First-principles data

HSE06 on r²SCAN geometries gives an O atom (bonded to 2 Ga and 1 Zn at 1.81 to 1.93 Å) in reduced-density amorphous InGaZnO₄ (ρ = 4.75 g cm⁻³) (quenched structure 4, no defects) (remark: such values missed their lab check; a learned potential made the glass) a NQCC C_Q for ¹⁷O of 4.50 MHz.